Simulation summary

an As vacancy near the interface of Al2O3 on an As-terminated In0.5Ga0.5As(001) surface (6.8 Å into the In0.5Ga0.5As from interface 1, the upper As-terminated (001) face of In0.5Ga0.5As against Al2O3, at a site bonded to 2 Ga + 2 In) was studied in HSE (remark: one site in one model; one charge is only metastable; this method missed its lab check), where its E_t − E_v (+1/-1), In0.5Ga0.5As equals 0.72 eV, its E_C − E_t (+1/-1, In0.5Ga0.5As) equals -0.20 eV, its (+1/-1) charge transition level above the VBM of amorphous Al2O3 equals 4.78 eV, its conduction band minimum of amorphous Al2O3 minus the (+1/-1) charge transition level equals 0.65 eV, its E_t − E_v (0/-1), In0.5Ga0.5As equals 0.68 eV and its E_C − E_t (0/-1, In0.5Ga0.5As) equals -0.16 eV.